DFT results

plasma-free (thermal) ALD of Ru on Ru(10-15) (pulse order: Ru(acac)2(CO)2, O2, H2), doses: 10 Pa for 2 s then 100 Pa for 10 s then 100 Pa for 10 s, with 5 s purges, acac: acetylacetonate by a mean-field microkinetic model on RPBE//rev-vdW-DF2 (worse than guessing on published processes) (remark: this model missed its lab check; every site acts as a step edge in the model; the precursor already loosens a ligand as it lands; the model has no sink for the precursor's carbon, so any that stays limits growth; etching; that may be false, as this functional puts deposition too far uphill; the outcome rests on a by-product's vapour pressure, which is very unsure; etching may be this functional's error) -> net growth per cycle (GPC) of Ru at 400 °C -22000 atoms/nm²